Formula, System, Method, Remark, Result
α-cristobalite SiO2(101) with a single-silanol density of 4.9 nm⁻², "reaction O-BF2* + H2O → O-BF(OH)* + HF (co-reactant's ligand exchange; following O-H* + BF3 → O-BF2* + HF; the grafted B is bonded to one O of the surface), 1.63 nm² cell", transition-state theory on rev-vdW-DF2//r²SCAN+rVV10, r2SCAN+rVV10 missed its lab check on barriers; the products lie above the transition state, log10 of the pseudo-first-order rate constant (s⁻¹) for reaction of a free site with the gas at 1 Torr and 100 °C 2.3; log10 of the pseudo-first-order rate constant (s⁻¹) for reaction of a free site with the gas at 1 Torr and 200 °C 1.9; log10 of the pseudo-first-order rate constant (s⁻¹) for reaction of a free site with the gas at 1 Torr and 300 °C 1.6; log10 of the pseudo-first-order rate constant (s⁻¹) for reaction of a free site with the gas at 1 Torr and 400 °C 1.4; log_10 k(100 °C) for barrier crossing by the adsorbed reactant (k in s⁻¹) 4.0; log_10 k(200 °C) for barrier crossing by the adsorbed reactant (k in s⁻¹) 5.8
HfO2 glass, "one triplet O2 molecule, at one cell's lowest site, centred 2.08 Å from the nearest atom of the undisturbed glass, closest contact O to O 2.29 Å", r²SCAN+rVV10, "not checked against measurements; a learned potential made the glass; bonds of the glass change; the search can miss sites where the gas takes an electron or reacts; the gas is partly an ion, which semilocal DFT favours", "solution energy (relative to the free gas, negative if bound) 1.04 eV; solution-energy zero-point correction ΔE_ZPE 0.06 eV"